Q: What does r2SCAN give for neutral As on the Sn site in CdSnAs2 (cadmium tin diarsenide) in P-4m2 (32-atom supercell, referenced to the pure elements) (remark: doubtful)?
A: The defect formation energy is 1.1 eV.